Simulation summary

Crystal, Space group, Method, non-SOC r2SCAN band gap [eV]
C9H14N4NiS4, P-1, r²SCAN, 2.07
C12H28Cs2MgN12O22, P-1, r²SCAN, 5.06
Cs4La3YS8, R-3m, r²SCAN, 2.71
Cd(SO2)2(AsF6)2, Fdd2, r²SCAN, 3.73